DFT results

Task: estimate the r²SCAN+rVV10 result for clean NiSi(010) with adsorbed WCl₅, face indexed in Pnma with b the shortest axis (intact molecule, surface coverage 0.89 nm^-2) (remark: the thin slab distorts; the surface is metastable, as it has a lower form; at best metastable, as a reacted form is lower in r2SCAN+rVV10).
Answer: net Bader charge of the adsorbate -1.51 e, change in work function on adsorption (ΔΦ) 0.62 eV and absolute Hirshfeld spin moment of the adsorbate 1.73 μ_B

Q: What does rev-vdW-DF2 give for OH on Al/Rh-terminated RhAl(110)?
A: The shortest interfacial O–Al bond, adsorbate O to surface Al is 1.97 angstrom, the shortest interfacial O–Rh bond, adsorbate O to surface Rh is 2.37 angstrom and the intramolecular O–H bond length of the adsorbed species is 0.98 angstrom.

Task: estimate the rev-vdW-DF2//r²SCAN+rVV10 result for tetrakis(dimethylamido)hafnium adsorbed on a full inhibitor layer of 1,3-dimethylimidazol-2-ylidene (bound by IMe → C5H7N2* + ½ H2; 3.8 per nm²) on bare Ru(0001) (1.57 nm² cell) (remark: not checked against measurements).
Answer: energy of molecular adsorption, with negative values meaning bound -0.59 eV

Task: estimate the r²SCAN+rVV10//rev-vdW-DF2 result for CCHCCHC* → CCHC* + CHC* on the Si-terminated TiSi(210) surface (b < c < a) (remark: not checked against measurements).
Answer: reaction energy for separately adsorbed reactants and products 0.38 eV